formula; space group; system; theory; enthalpy of solution of Ga [eV]; ΔH_sol(Ga) at saturation [eV]; misfit volume of Ga [Å³]
MnP-type NiSi; Pnma; dilute Ga solute; DFT (r2SCAN); -0.15; 0.13; 1.9